PBEsol gives Zr₆SiAs₂ [P6̄2m] (constrained to the Zr₆SiSb₂ lattice) a bulk modulus K of 92 GPa.

r2SCAN predicts that FrRbNaSb [P3̄m1] has a bulk modulus K of 11 GPa.

MACE-MPA-0 (machine-learned potential) gives Ni₆RhCo [P4/mmm] a bulk modulus K of 217 GPa.

EAM (force field) predicts that Ti5Co4Ag [P4/mmm] (remark: doubtful: it relaxed to a cell whose proportions differ from the given one's by over 8%) has a bulk modulus K of 129 GPa.